r²SCAN predicts that PaUSbN2 (space group I4mm) has a states at Fermi level with spin-orbit coupling of 0.29 per eV per atom.

r²SCAN predicts that orthorhombic Y2Ni5Zn5 (space group Pmmm) has an absorption of a small sphere in water (400 to 700 nm) of 21 μm²/μm³ and an absorption of a small sphere in water (700 to 1350 nm) of 5.4 μm²/μm³.